Calculated properties

Formula & System & Functional & Remark & Energy change on dissociation at 0 K [eV] \\
\hline
loss of O⁻ from gaseous SO⁻ leaving a neutral S atom & - & ωB97M-V//ωB97X-D3(BJ) & not checked against measurements & 5.06 \\
the gas-phase dissociation BMeF⁻ → BF + CH3⁻ & - & ωB97M-V//ωB97X-D3(BJ) & not checked against measurements & 2.40 \\
unimolecular gas-phase decomposition of the rearranged WOS$_{2}$ monocation to WS$_{2}$⁺ + O & - & ωB97M-V//ωB97X-D3(BJ) & not checked against measurements & 5.34 \\
CFClBr⁺ → CClBr⁺ + F (gas phase) & - & ωB97M-V//ωB97X-D3(BJ) & not checked against measurements & 5.16 \\
unimolecular decomposition AuCl(PF$_{3}$)⁻ → PF$_{3}$ + AuCl⁻ in vacuum & - & ωB97M-V//ωB97X-D3(BJ) & not checked against measurements & 1.14 \\
AsBr$_{2}$⁻(g) → AsBr⁻(g) + Br(g) & - & ωB97M-V//ωB97X-D3(BJ) & not checked against measurements; a ground state's spin is unsure & 3.02 \\
gas-phase dissociation TeMeBr⁻ → TeBr + CH3⁻ & - & ωB97M-V//ωB97X-D3(BJ) & not checked against measurements & 3.75 \\
gas-phase dissociation Li(allyl)⁻ → Li⁻ + allyl & - & ωB97M-V//ωB97X-D3(BJ) & not checked against measurements; more diffuse functions might bind the anion more & 1.81 \\
gas-phase dissociation CF2BrCF2Br⁻ → CF2Br⁻ + CF2Br & parent molecule: 1,2-dibromotetrafluoroethane & ωB97M-V//ωB97X-D3(BJ) & not checked against measurements & 2.69 \\
gas-phase dissociation Ta(NtBu)(NH2)⁺ → Ta(NtBu) + NH2⁺ & - & ωB97M-V//ωB97X-D3(BJ) & not checked against measurements & 8.79 \\
the gas-phase dissociation Hguan⁺ → CH3CHNHC(N(CH3)2)NCH(CH3)2 + CH3⁺ & parent molecule: N,N'-diisopropyl-N'',N''-dimethylguanidine & ωB97M-V//ωB97X-D3(BJ) & not checked against measurements & 6.10 \\
SbCl$_{3}$(NH$_{3}$)⁺ → SbCl$_{2}$(NH$_{3}$)⁺ + Cl (gas phase) & - & ωB97M-V//ωB97X-D3(BJ) & not checked against measurements & 0.83 \\
loss of Cl⁻ from gaseous SiFClI⁻ to give SiFI & - & ωB97M-V//ωB97X-D3(BJ) & not checked against measurements & 2.24 \\
TaCl$_{5}$(OH$_{2}$)⁺ → TaCl$_{4}$(OH$_{2}$)⁺ + Cl (gas phase) & - & ωB97M-V//ωB97X-D3(BJ) & not checked against measurements & 0.66 \\
gas-phase dissociation SnH2(OH)⁺ → SnH2⁺ (as loosely held pieces) + OH & - & ωB97M-V//ωB97X-D3(BJ) & not checked against measurements & 2.98 \\
the gas-phase dissociation WCl5(NCMe)⁻ → WCl4(NCMe)⁻ + Cl & NCMe: acetonitrile & ωB97M-V//ωB97X-D3(BJ) & not checked against measurements & 3.75 \\
gas-phase dissociation Zn(CH2tBu)Cl⁺ → ZnCl + CH2tBu⁺ (rearranged) & - & ωB97M-V//ωB97X-D3(BJ) & not checked against measurements & 0.22 \\
loss of F⁻ from gaseous SeF$_{6}$⁻ to give SeF$_{5}$ & - & ωB97M-V//ωB97X-D3(BJ) & not checked against measurements; unsure, as CCSD(T) disagrees & 3.65 \\
the gas-phase dissociation GaH2(NEtMe)⁻ → GaH(NEtMe)⁻ + H & - & ωB97M-V//ωB97X-D3(BJ) & not checked against measurements; the ion is at best metastable & 2.08 \\
MoO$_{2}$⁺ → O⁺ + MoO in the gas phase & - & ωB97M-V//ωB97X-D3(BJ) & not checked against measurements & 11.41 \\
gas-phase dissociation Ge(NMe2)2⁺ → Ge(NMe2) + NMe2⁺ & - & ωB97M-V//ωB97X-D3(BJ) & not checked against measurements; a ground state's spin is unsure; the ion is taken intact, though it has a lower isomer & 4.35 \\
the gas-phase dissociation MnBr(CO)4⁺ → MnBr(CO)3 + CO⁺ & - & ωB97M-V//ωB97X-D3(BJ) & not checked against measurements; far from the other functionals & 7.84 \\
gas-phase dissociation Ni(CO)3(NCMe)⁻ (in loosely held pieces) → Ni(CO)3⁻ + MeCN & NCMe: acetonitrile & ωB97M-V//ωB97X-D3(BJ) & not checked against measurements; the double hybrid and the other functionals disagree & 0.43 \\
gas-phase dissociation MoCpCl(CO)3⁺ → MoCp(CO)3⁺ + Cl & - & ωB97M-V//ωB97X-D3(BJ) & not checked against measurements & 2.98 \\